{"formula": "a-SiO2 with OH:Si = 1:6 (Si36O75H6 cell)", "case": "one H2 molecule, at one cell's lowest site, centred 3.14 Å from the nearest atom of the undisturbed glass, closest contact H to O 2.93 Å", "xc": "r²SCAN+rVV10", "remark": "not checked against measurements; the glass is a bond-switching model", "solution energy E_sol (gas-phase reference, negative = bound) [eV]": -0.13, "ΔZPE of dissolution [eV]": 0.05}
{"formula": "clean Mo(110) surface", "case": "MoO2Cl2 adsorbed on a full inhibitor layer of aniline (bound by aniline → C6H6N* + ½ H2; 2.6 per nm²), 1.54 nm² cell", "xc": "transition-state theory on rev-vdW-DF2//r²SCAN+rVV10", "remark": "not checked against measurements; the adsorbed precursor is ionized, so this holds only at about one per cell; with estimated vibrations", "Arrhenius activation energy for molecular desorption (400 °C) [eV]": 0.83, "decadic logarithm of the molecular desorption rate constant in s⁻¹ at 250 °C": 8.4, "decadic logarithm of the molecular desorption rate constant in s⁻¹ at 400 °C": 10.2, "decadic logarithm of the molecular desorption rate constant in s⁻¹ at 550 °C": 11.3}
{"formula": "amorphous InGaZnO4 of low density (4.75 g/cm³)", "case": "Ga atom (neighbours O at 1.84, 1.88 and 1.92 Å; H at 1.53 Å; nearest metal In at 2.99 Å; 1.53 Å from the defect) at an O vacancy holding one H (charge -1; as H on metal; the missing O was bonded to 1 In, 1 Ga and 1 Zn; nearest metals In at 2.0 Å, Zn at 2.0 Å, Ga at 2.0 Å, Ga at 3.0 Å and Zn at 3.7 Å)", "xc": "HSE06 ΔSCF on r²SCAN geometries", "remark": "not checked against measurements; a learned potential made the glass; it may ionize in a larger cell; metals trap two of the electrons, and in HSE06 such forms are almost never as stable as charge +1; without the cell's charged background, about 0.2 eV higher per unit of positive charge", "Ga 2p XPS binding energy shift vs. the mean over Ga atoms in the defect-free film [eV]": -0.38}
{"formula": "amorphous InGaZnO_x (In/Ga/Zn molar ratio 1/3/6)", "case": "O atom (neighbours Zn at 1.88 Å (which has 4 O), Zn at 1.94 Å (3 O), In at 2.11 Å (5 O), Zn at 2.41 Å (5 O); 3.21 Å from the defect) at an O vacancy (charge 0; the missing O was bonded to 1 Ga and 3 Zn; nearest metals Zn at 1.5 Å, Zn at 1.6 Å, Zn at 1.9 Å, Ga at 2.6 Å and Zn at 3.1 Å)", "xc": "r²SCAN with a full core hole", "remark": "such values missed their lab check; a learned potential made the glass; includes a lasting rearrangement of the glass", "E_onset(with defect) − E_onset(without defect) for the same atom's O K-edge absorption [eV]": -0.67, "O K-edge XAS centroid shift vs. the same atom in the defect-free structure [eV]": -0.04}
{"formula": "Cl(ads) on bare IrO2(110), atomic adsorption", "case": "coverage 0.83 per nm²", "xc": "rev-vdW-DF2", "remark": "the same calculation in r2SCAN+rVV10 missed its lab check; the thin slab distorts", "ΔE_ads (negative means binding) [eV]": -3.41, "adsorption energy with respect to 1/2 Cl2(g) [eV]": -1.99}
{"formula": "pair of neutral S and Hg atoms in vacuum", "case": "lowest electronic state found, classical scattering by the repulsive part of the potential, by centre-of-mass energy", "xc": "scalar-relativistic ωB97M-V", "remark": "not checked against measurements", "diffusion cross-section Q⁽¹⁾ at E = 100 eV [Å²]": 4.21, "diffusion cross-section Q⁽¹⁾ at E = 300 eV [Å²]": 2.64, "diffusion cross-section Q⁽¹⁾ at E = 1000 eV [Å²]": 1.44, "diffusion cross-section Q⁽¹⁾ at E = 3000 eV [Å²]": 0.733}
{"formula": "intermetallic LuZn12", "sg": "I4/mmm", "case": "r2SCAN structure", "xc": "PBEsol", "⟨vF⟩ [×10⁵ m/s]": 10.6}
{"formula": "intermediate in the aqueous cleavage of the Al-N bond of Al(OH)2(H2O)-NHAl(OH)2(H2O) (a cluster model of AlN) by HO2⁻ (keeping its O-O bond)", "case": "3 further explicit waters, etchant at 1 mol/L, a path on which the metal first binds the new group; at this point: with the bond whole and a new group other than water on the metal", "xc": "B3LYP-D4/C-PCM", "interatomic distance r(Al-N) for the bond to the departing group [angstrom]": 1.900}